Simulation summary

Task: estimate the scalar-relativistic PBE0 result for an isolated pair of neutral As and I atoms (lowest electronic state found, relative to the separate atoms) (remark: not checked against measurements).
Answer: interaction potential at an internuclear distance of 0.3 Å 10335.5 eV, interaction potential at an internuclear distance of 0.35 Å 7012.9 eV, interaction potential at an internuclear distance of 0.4 Å 4924.4 eV, interaction potential at an internuclear distance of 0.45 Å 3465.3 eV, interaction potential at an internuclear distance of 0.5 Å 2509.3 eV and interaction potential at an internuclear distance of 0.6 Å 1422.1 eV

Task: estimate the scalar-relativistic PBE0 result for an isolated pair of neutral Ag and Cd atoms (lowest electronic state found, relative to the separate atoms) (remark: not checked against measurements).
Answer: interaction potential at an internuclear distance of 0.35 Å 8721.8 eV, interaction potential at an internuclear distance of 0.4 Å 6004.4 eV, interaction potential at an internuclear distance of 0.45 Å 4328.8 eV, interaction potential at an internuclear distance of 0.5 Å 3218.2 eV, interaction potential at an internuclear distance of 0.6 Å 1836.8 eV and interaction potential at an internuclear distance of 0.7 Å 1049.0 eV

Q: What does scalar-relativistic ωB97M-V give for a neutral Na atom interacting with a neutral Ar atom in vacuum (zero of energy at infinitely separated atoms, lowest electronic state obtained) (remark: not checked against measurements)?
A: The interaction potential at an internuclear distance of 0.4 Å is 963.8 eV, the interaction potential at an internuclear distance of 0.45 Å is 731.8 eV, the interaction potential at an internuclear distance of 0.5 Å is 545.0 eV, the interaction potential at an internuclear distance of 0.6 Å is 307.2 eV, the interaction potential at an internuclear distance of 0.7 Å is 184.4 eV and the interaction potential at an internuclear distance of 0.8 Å is 118.1 eV.

Task: estimate the scalar-relativistic ωB97M-V result for a neutral H atom interacting with a neutral Bi atom in vacuum (zero of energy at infinitely separated atoms, lowest electronic state obtained) (remark: not checked against measurements).
Answer: interaction potential at an internuclear distance of 0.07 Å 8885.8 eV, interaction potential at an internuclear distance of 0.1 Å 5054.5 eV, interaction potential at an internuclear distance of 0.125 Å 3444.4 eV, interaction potential at an internuclear distance of 0.15 Å 2452.3 eV, interaction potential at an internuclear distance of 0.2 Å 1369.6 eV and interaction potential at an internuclear distance of 0.25 Å 851.3 eV

Q: What does scalar-relativistic r2SCAN give for a neutral O atom interacting with a neutral Ca atom in vacuum (zero of energy at infinitely separated atoms, lowest electronic state obtained) (remark: not checked against measurements)?
A: The interaction potential at an internuclear distance of 0.1 Å is 11712.2 eV, the interaction potential at an internuclear distance of 0.125 Å is 8215.8 eV, the interaction potential at an internuclear distance of 0.15 Å is 6049.5 eV, the interaction potential at an internuclear distance of 0.2 Å is 3551.5 eV, the interaction potential at an internuclear distance of 0.25 Å is 2226.8 eV and the interaction potential at an internuclear distance of 0.3 Å is 1476.0 eV.

Q: What does scalar-relativistic ωB97M-V give for a neutral Sc atom interacting with a neutral Ir atom in vacuum (zero of energy at infinitely separated atoms, lowest electronic state obtained) (remark: not checked against measurements)?
A: The interaction potential at an internuclear distance of 0.7 Å is 668.6 eV, the interaction potential at an internuclear distance of 0.8 Å is 384.0 eV and the interaction potential at an internuclear distance of 0.9 Å is 225.0 eV.

Q: What does scalar-relativistic Hartree-Fock give for a neutral Li atom interacting with a neutral Hf atom in vacuum (zero of energy at infinitely separated atoms, lowest electronic state obtained) (remark: not checked against measurements; lacks spin-orbit coupling, which matters here)?
A: The interaction potential at an internuclear distance of 2.2 Å is 0.654 eV and the interaction potential at an internuclear distance of 2.4 Å is 0.307 eV.

Task: estimate the scalar-relativistic Hartree-Fock result for a neutral Ar atom interacting with a neutral Se atom in vacuum (zero of energy at infinitely separated atoms, lowest electronic state obtained) (remark: not checked against measurements).
Answer: interaction potential at an internuclear distance of 3 Å 0.267 eV and interaction potential at an internuclear distance of 3.25 Å 0.123 eV